Calculated properties

Q: What does r2SCAN meta-GGA give for IrCo (R3m) (remark: not the ground state; doubtful: it includes the strain energy of another functional's geometry)?
A: The enthalpy of formation is 0.06 eV atom⁻¹.

Q: What does r2SCAN+D3(BJ) give for a sheet of Pt4S5Te3 (Pm) (1 layer)?
A: The enthalpy of formation is -0.38 eV atom⁻¹.

Q: What does r2SCAN meta-GGA give for LaNi2Zn5 (Immm)?
A: The enthalpy of formation is -0.28 eV atom⁻¹.

Q: What does PET-MAD-S 1.6 (machine-learned potential) give for Pt3Pd2Ga (C2/m)?
A: The enthalpy of formation is -0.28 eV atom⁻¹.

Task: estimate the HSE06 hybrid DFT result for V11Ru (Immm) (remark: doubtful: it includes the strain energy of another functional's geometry).
Answer: enthalpy of formation -0.16 eV atom⁻¹

Task: estimate the DFT-LDA result for VCr2 (Cmcm) (remark: doubtful: it includes the strain energy of another functional's geometry).
Answer: enthalpy of formation -0.07 eV atom⁻¹

Q: What does rev-vdW-DF2 give for CsVS3 (P-1) (remark: doubtful: it includes the strain energy of another functional's geometry)?
A: The enthalpy of formation is -1.11 eV atom⁻¹.

Q: What does LAK give for Al8AsP3Sb4 (R-3m) (remark: doubtful: it includes the strain energy of another functional's geometry)?
A: The enthalpy of formation is 0.02 eV atom⁻¹.

Task: estimate the r2SCAN meta-GGA result for Hf3ZrTi4As4 (Amm2).
Answer: enthalpy of formation -1.03 eV atom⁻¹

Q: What does r2SCAN meta-GGA give for Co2Pd3Mn4 (C2/m) (remark: doubtful: it includes the strain energy of another functional's geometry)?
A: The enthalpy of formation is -0.11 eV atom⁻¹.

Q: What does DFT (PBEsol) give for pyrite-type CdSe2?
A: The enthalpy of formation is -0.32 eV atom⁻¹.

Q: What does vdW-DF-cx give for Ti2Sn3S6Se4 (C2/m)?
A: The enthalpy of formation is -0.80 eV atom⁻¹.

Q: What does PET-OMat-S (machine-learned potential) give for WTaAs3 (C2/m)?
A: The enthalpy of formation is -0.19 eV atom⁻¹.

Task: estimate the r2SCAN meta-GGA result for La2Pd6B (R-3m).
Answer: enthalpy of formation -0.77 eV atom⁻¹

Q: What does DFT (PBEsol) give for Cu4Hg2Si2S4TeSe3 (P1)?
A: The enthalpy of formation is -0.32 eV atom⁻¹.

Q: What does MACE-MPA-0 (machine-learned potential) give for Sr5Sb4O15 (P-3m1)?
A: The enthalpy of formation is -2.25 eV atom⁻¹.